Computed values

[PBEsol] Sb2Te2O7 (C2/m): mean electronic relative permittivity = 5.556, long-wavelength refractive index (mean over directions) = 2.357
[AM05] K2LaO6I (Fm-3m): mean electronic relative permittivity = 3.677, long-wavelength refractive index (mean over directions) = 1.917, birefringence (extraordinary less ordinary index) = 0.000
[PBEsol] Mg₂Zn₄GeO₈ (I4/mmm, #139): mean electronic relative permittivity = 4.192, long-wavelength refractive index (mean over directions) = 2.047
[r²SCAN] Rb₂SnBr₂Cl₄ (I4/mmm, #139): mean electronic relative permittivity = 2.881, long-wavelength refractive index (mean over directions) = 1.697